Simulation summary

Q: What does r2SCAN+rVV10 give for amorphous 49.3La2O3·28.4SiO2·22.4ZrO2 (remark: a learned potential made the glass)?
A: The Cahill-Pohl minimum thermal conductivity at 300 K is 0.78 W/(m K), the Cahill-Pohl minimum thermal conductivity at high temperature is 0.85 W/(m K), the longitudinal speed of sound is 4.62 km/s and the transverse speed of sound is 2.39 km/s.

Q: What does r2SCAN+rVV10 give for a-As42S58 (remark: a learned potential made the glass)?
A: The density is 3.158 g/cm³, the Young's modulus is 14.873 GPa, the mean coordination is 2.410, the mean bond length is 2.293 Å and the formation energy is -0.066 eV/atom.

Task: estimate the r²SCAN result for Co59Fe11B30 metallic glass (remark: a learned potential made the glass).
Answer: harmonic heat capacity (500 K) 0.525 J/(g K) and harmonic heat capacity (600 K) 0.537 J/(g K)

Q: What does r2SCAN+rVV10 give for a-Si0.57B0.43O1.365N0.28 (remark: a learned potential made the glass)?
A: The mean Born charge (B) is 2.16 e, the mean Born charge (N) is -1.90 e, the mean Born charge (O) is -1.64 e and the mean Born charge (Si) is 3.22 e.